Simulation summary

compound & system & method & remark & result \\
\hline
Mg-substituted 3C-SiC (F-43m, 1.56% of the C sublattice, dopant concentration 7.6×10²⁰ cm⁻³) & neutral impurities periodically arranged on sites of 3m symmetry, undoped crystal's r2SCAN cell dimensions, no spin-orbit interaction & DFT-r2SCAN & not checked against measurements; another form is close in energy, and other methods may prefer it & ratio of doped to undoped valence-band velocity, folding-corrected, at the level for one hole per dopant 0.90; Bloch character retained by the unfolded valence band at the energy to which one hole per dopant would empty it 83 %; Mg contribution to the valence band at the one-hole-per-dopant level 0.1 %; undoped valence-band weight on the to-be-substituted atom at EF for a hole density equal to the dopant density 1.1 % \\
BP (F-43m) with C on 6.25% of the B sites (2.7×10²¹ cm⁻³) & periodic array of neutral dopants, at the undoped r2SCAN lattice, no spin-orbit coupling & HSE06 on r2SCAN geometries & not checked against measurements & v_doped/v_undoped (band velocity at the Fermi surface, supercell folding corrected) 1; Fermi-surface spectral weight of the unfolded band 81 %; carbon admixture in the band at the Fermi energy 7.3 %; fraction of the band on the replaced host atom prior to doping, at the Fermi surface 2.4 % \\
wurtzite CdS (P63mc) with Ga on 2.78% of the Cd sites (5.5×10²⁰ cm⁻³) & periodic array of neutral dopants, at the undoped r2SCAN+rVV10 lattice, no spin-orbit coupling & LAK on r2SCAN geometries & not checked against measurements & v_doped/v_undoped (band velocity at the Fermi surface, supercell folding corrected) 0.99; Fermi-surface spectral weight of the unfolded band 90 %; gallium admixture in the band at the Fermi energy 6.4 %; fraction of the band on the replaced host atom prior to doping, at the Fermi surface 1.3 % \\
Br-doped ZnTe (F-43m, 6.25% of Te sites substituted, 1.1×10²¹ cm⁻³) & non-SOC calculation, ordered array of charge-neutral dopants, undoped r2SCAN+rVV10 cell parameters & HSE06 on r2SCAN geometries & not checked against measurements; the band is ill-defined at some k-points; the mass is rough, as the band is strongly mixed & v_doped/v_undoped (band velocity at the Fermi surface, supercell folding corrected) 0.89 \\
C-doped AlAs (F-43m, 6.25% of Al sites substituted, 1.4×10²¹ cm⁻³) & periodic charge-neutral doping, pristine r2SCAN lattice constants, SOC not included & DFT-r2SCAN & not checked against measurements & CB velocity ratio (doped/undoped, corrected for zone folding, at the EF expected for 1 e⁻ per dopant) 0.94; spectral weight of the unfolded conduction band at the level corresponding to one electron per dopant 64 %; relative C weight in conduction-band states at the one-electron-per-dopant filling level 17 %; CB weight on replaced host atom (undoped, at EF for n = N_dopant) 4.0 % \\
SnO2 (P42/mnm) with P on 2.08% of the Sn sites (5.7×10²⁰ cm⁻³) & periodic array of neutral dopants, at the undoped r2SCAN lattice, no spin-orbit coupling & TASK on r2SCAN geometries & not checked against measurements & v_doped/v_undoped (band velocity at the Fermi surface, supercell folding corrected) 1.01; Fermi-surface spectral weight of the unfolded band 97 %; phosphorus admixture in the band at the Fermi energy 1.6 %; fraction of the band on the replaced host atom prior to doping, at the Fermi surface 1.2 % \\
hexagonal wurtzite CdSe (P6₃mc) containing 4.9×10²⁰ Cl per cm³ on Se sites, 2.78% of them & non-SOC calculation, ordered array of charge-neutral dopants, undoped r2SCAN+rVV10 cell parameters & TASK on r2SCAN geometries & not checked against measurements & v_doped/v_undoped (band velocity at the Fermi surface, supercell folding corrected) 0.98; Fermi-surface spectral weight of the unfolded band 97 %; chlorine admixture in the band at the Fermi energy 1.3 %; fraction of the band on the replaced host atom prior to doping, at the Fermi surface 1.3 % \\
InSb:Be (F-43m, N_Be = 2.3×10²⁰ cm⁻³, 1.56% of In sites) & non-SOC calculation, ordered array of charge-neutral dopants, undoped r2SCAN+rVV10 cell parameters & LAK on r2SCAN geometries & not checked against measurements & v_doped/v_undoped (band velocity at the Fermi surface, supercell folding corrected) 0.99; Fermi-surface spectral weight of the unfolded band 99 %; beryllium admixture in the band at the Fermi energy 0.2 %; fraction of the band on the replaced host atom prior to doping, at the Fermi surface 0.3 % \\
ZnTe:P (F-43m, N_P = 5.6×10²⁰ cm⁻³, 3.12% of Te sites) & non-SOC calculation, ordered array of charge-neutral dopants, undoped r2SCAN+rVV10 cell parameters & DFT-r2SCAN & not checked against measurements & v_doped/v_undoped (band velocity at the Fermi surface, supercell folding corrected) 0.98; Fermi-surface spectral weight of the unfolded band 97 %; phosphorus admixture in the band at the Fermi energy 3.1 %; fraction of the band on the replaced host atom prior to doping, at the Fermi surface 2.6 % \\
InSb:Mg (F-43m, N_Mg = 9.0×10²⁰ cm⁻³, 6.25% of In sites) & non-SOC calculation, ordered array of charge-neutral dopants, undoped r2SCAN+rVV10 cell parameters & TASK on r2SCAN geometries & not checked against measurements & v_doped/v_undoped (band velocity at the Fermi surface, supercell folding corrected) 0.95; Fermi-surface spectral weight of the unfolded band 97 %; magnesium admixture in the band at the Fermi energy 0.4 %; fraction of the band on the replaced host atom prior to doping, at the Fermi surface 1.3 % \\
4H-SiC (P63mc) with Pb on 1.56% of the Si sites (7.6×10²⁰ cm⁻³) & periodic array of neutral dopants, site beside 4 C (hexagonal), at the undoped r2SCAN lattice, site symmetry 3m, no spin-orbit coupling & LAK on r2SCAN geometries & not checked against measurements; another form is close in energy, and other methods may prefer it & CB velocity ratio (doped/undoped, corrected for zone folding, at the EF expected for 1 e⁻ per dopant) 1.01; spectral weight of the unfolded conduction band at the level corresponding to one electron per dopant 96 %; relative Pb weight in conduction-band states at the one-electron-per-dopant filling level 1.0 %; CB weight on replaced host atom (undoped, at EF for n = N_dopant) 1.2 % \\
GaAlAs2:C (P-4m2, [C] = 3.4×10²⁰ cm⁻³, 3.12% of Al sites) & ordered alloy, neutral dopants in a periodic supercell, undoped r2SCAN lattice parameters, without SOC & DFT-r2SCAN & not checked against measurements & CB velocity ratio (doped/undoped, corrected for zone folding, at the EF expected for 1 e⁻ per dopant) 0.91; spectral weight of the unfolded conduction band at the level corresponding to one electron per dopant 81 %; relative C weight in conduction-band states at the one-electron-per-dopant filling level 3.7 %; CB weight on replaced host atom (undoped, at EF for n = N_dopant) 0.3 % \\